Calculated properties

amorphous InGaZnO4 with a low mass density of 5.53 g cm⁻³, Zn atom (bonded to 4 O at 1.88 to 2.11 Å), pristine, quenched model 5 by HSE06 on r2SCAN geometries (remark: such values missed their lab check; a learned potential made the glass) => electric quadrupole interaction constant C_Q(⁶⁷Zn) -30.0 MHz